crystal & space group & functional & result \\
\hline
Zn3TaN4 & Pmn21 & DFT (r2SCAN) & shear modulus 35 GPa; Young's modulus 97 GPa \\
(110) Li$_2$CdSiS$_4$ surface & Pmn2$_1$, No. 31 & DFT (r2SCAN) & surface energy 0.34 J/m² \\
Ce$_2$Co$_3$Ga & P6$_3$/mmc, No. 194 & DFT (r2SCAN) & largest atomic moment 0.93 μB; magnetisation 0.00 T; size of the spin polarisation at Fermi level 0.00 %; lead of parallel spins over the best other order -6 meV per magnetic atom \\
SrMn$_3$InAl$_7$Te$_{16}$ & P1, No. 1 & hybrid DFT (HSE06) & formation energy -0.66 eV per atom \\